Calculated properties

compound, system, method, remark, result
a-InGaZnO (In:Ga:Zn = 1:3:6), "O atom (bonded to 2 In and 2 Zn; 3.06 Å from the defect) at interstitial H (charge -1; as a hydroxyl; nearest metals Ga at 2.5 Å, Zn at 2.5 Å, In at 3.0 Å, In at 3.0 Å and Ga at 3.0 Å)", HSE06 on r2SCAN geometries, "such values missed their lab check; a learned potential made the glass; it may ionize in a larger cell; metals trap two of the electrons, and in HSE06 such forms are almost never as stable as charge +1", ¹⁷O quadrupolar coupling constant C_Q -3.09 MHz
Sr-substituted polar orthorhombic Hf0.5Zr0.5O2 with Sr on 6.25% of cation sites and 3.12% of the O sites vacant to compensate it, "0% biaxially strained (001) film, disorder represented by a single Hf15Zr15Sr2O62 SQS, concerted polarization flip, polar and spacer layers exchanging roles", LDA, the same calculation in r2SCAN+rVV10 missed its lab check; real films switch at far lower fields, "forward intrinsic coercive field (maximum-slope estimate from the switching path) 6.6 MV/cm; intrinsic coercive field for backward switching, from the steepest slope of the energy path 3.2 MV/cm"
low-cristobalite SiO2(101) with 4.9 single silanol groups per square nanometre, "reaction O-Ga(NMe2)2* + H → O-Ga(NMe2)* + HNMe2 (ligand's removal by a hydrogen atom; following O-H* + Ga(NMe2)3 → O-Ga(NMe2)2* + HNMe2; the grafted Ga is bonded to one O and one OH of the surface), periodic surface cell, 1.63 nm²", transition-state theory on ωB97M-V//r2SCAN+rVV10 with a CCSD(T) cluster correction, not checked against measurements; the saddle may be that of another motion, "log₁₀ of the rate of crossing the barrier from the gas, per free site, in s⁻¹, at p = 1 Torr and T = 100 °C 3.5; log₁₀ of the rate of crossing the barrier from the gas, per free site, in s⁻¹, at p = 1 Torr and T = 200 °C 3.9; log₁₀ of the rate of crossing the barrier from the gas, per free site, in s⁻¹, at p = 1 Torr and T = 300 °C 4.2; log₁₀ of the rate of crossing the barrier from the gas, per free site, in s⁻¹, at p = 1 Torr and T = 400 °C 4.3"
In-Ga-O in the amorphous phase (In:Ga at. ratio 1:5), "Ga atom (bonded to 5 O; 2.42 Å from the defect) at interstitial H (charge -1; as H on metal; nearest metals Ga at 1.6 Å, Ga at 2.3 Å, Ga at 2.4 Å, Ga at 2.9 Å and In at 3.2 Å)", LAK on r2SCAN geometries, such values missed their lab check; a learned potential made the glass; usually not the lowest form at this charge, C_Q(⁷¹Ga) 20.7 MHz